Simulation summary

## α-cristobalite SiO2(101) with 4.9 single silanols per nm², reaction O-Sc(C5H5)2* + H2O → O-Sc(C5H5)(OH)* + CpH (co-reactant's ligand exchange; following O-H* + ScCp3 → O-Sc(C5H5)2* + CpH; the grafted Sc is bonded to one O and one OH of the surface), 1.63 nm² cell
r2SCAN+rVV10 results
remark: this method missed its lab check on barriers; the path ends above the lowest product, and the step's own rise may be far lower
overall barrier (largest rise from any state to a later one, desorption included): 1.49 eV

## outward N diffusion at stepped Ru(10-15), subsurface (up to 2.15 Å deep) → surface, most stable site of each, for the weakest-bound N at 9.9 atoms/nm² (10/cell), others still adsorbed
rev-vdW-DF2 results
remark: not checked against measurements; the saddle leads to a state with another adatom moved
overall barrier (without zero-point energy): 1.55 eV

## Ge(111) surface with each topmost Ge atom bonded to one H atom, etch step (*Ge)GeF3 + HF(g) + HF(g) → *GeH + GeF4(g) + HF(g) (HF breaking the last Ge-Ge back bond, with a second HF as the proton's relay; once the site has reacted with 2 HF), simulation cell of 1.25 nm²
RPBE//r2SCAN+rVV10 results
remark: r2SCAN+rVV10 missed its lab check on barriers; a better way to the gas may need less; other bonds change too; the product probably lies well above its usual form
overall barrier (largest rise from any state to a later one, desorption included): 2.44 eV

## fluorinated α-Al2O3(0001), with 10.2 F per nm², ligand transfer F* + Al(CH3)3 → CH3* + AlF(CH3)2, which hands CH3 to a top Al atom (originally bonded to 2 O and 2 F), 1.37 nm² cell
r2SCAN+rVV10 results
remark: this method missed its lab check on barriers; a higher saddle may lie on the way; a more strongly bound state lies off this path; the saddle may be that of another motion; the starting site has a lower form
overall barrier (largest rise from any state to a later one, desorption included): 1.21 eV

## inward migration of nitrogen at the stepped (211) surface of rhodium, starting at the energetically preferred surface site and ending at the preferred site in the first 2.15 Å below the surface, 1.4 N atoms/nm²
RPBE on rescaled rev-vdW-DF2 geometries results
remark: the same calculation in rev-vdW-DF2 missed its lab check
overall barrier (without zero-point energy): 1.56 eV